- rhombohedral GeTe: PBEsol E_form -0.1 eV atom⁻¹ [measured: formation enthalpy -33.5 kJ/mol]
- ordered Ge0.5Si0.5O2 (P2_1): PBE E_form -2.2 eV atom⁻¹